DFT results

| compound | system | functional | remark | surface stress σs parallel to the 3.21 Å side of the cell (+ tensile, − compressive) [N/m] | diagonal component of the surface stress tensor perpendicular to the 3.21 Å lattice vector (tension taken as positive) [N/m] | absolute shear surface stress along the 3.21 Å lattice vector [N/m] |
|---|---|---|---|---|---|---|
| free-standing (110) film of 3 cation layers cut from zinc blende (F-43m) ZnO | indices defined for lattice constants 4.5, 4.5, 4.5 Å, nothing adsorbed | r²SCAN+rVV10 | not checked against measurements | -1.40 | 0.24 | 0.00 |